Simulation summary

r2SCAN+rVV10 run on Ir(111), with a quarter layer of O in fcc hollows (2×2), surface Ir atom (bonded to 9 Ir, and to C of the adsorbate; 1.2 Å below the adsorbate-free surface's top heavy atom) beside the adsorbed product of the step Pt(MeCp)Me3 → C9H15Pt* + H* (Pt(MeCp)Me3 dissociates at a C-H bond of the ring's methyl), coverage 0.98 per nm² (remark: the product may have lower forms) finished: length of the shortest iridium–iridium bond = 2.72 Å, longest Ir-Ir bond distance = 2.75 Å, r(Ir_surf–C_ads) = 2.24 Å